{"formula": "Mn5Pt3Ni4", "sg": "#6", "xc": "DFT-PBEsol", "remark": "not the ground state", "mean interatomic distance between manganese and its 12 nearest neighbouring atoms [Å]": 2.619}